At the rVV10 level, C10H8Br2F2N2Pd in P-1, triclinic shows a bulk modulus B_0 of 14 GPa.
At the rigid-ion Morse (force field) level, MgSc2SnO6 in R3, rhombohedral shows a bulk modulus B_0 of 179 GPa.
According to PBEsol, CaRuIn in Pnma, orthorhombic has a bulk modulus B_0 of 78 GPa.
At the PBEsol level, V2WCr2 in R-3m, rhombohedral shows a bulk modulus B_0 of 252 GPa.